First-principles data

Within r2SCAN, NbSi₂ in No. 180 (C40 structure, (0001)[-12-10] shear, all other stress components relaxed) is found to have a volumetric strain at a shear strain of 21% of 1.0 %, a volumetric strain at a shear strain of 21.4% of 1.1 %, a volumetric strain at a shear strain of 21.9% of 1.1 %, a volumetric strain at a shear strain of 22.3% of 1.2 %, a volumetric strain at a shear strain of 22.8% of 1.2 % and a volumetric strain at a shear strain of 24.5% of 2.1 %.

Within rev-vdW-DF2, HCOOH on iridium(111) with a Me-amd precoverage of 2.5 per nm² (1.61 nm² cell, Me-amd: N,N'-dimethylacetamidinate) (remark: this method missed its lab check on clean surfaces; the clean surface's cell may differ in width; it binds differently on the clean surface) is found to have a weakening of adsorption relative to the clean surface (positive if weaker) of -0.11 eV.